Q: What does PBEsol give for a 2D slab of titanium vanadium oxide TiVO4 (+1.5% in-plane uniaxial strain perpendicular to the shortest lattice vector)?
A: The in-plane transverse strain is -0.292 %.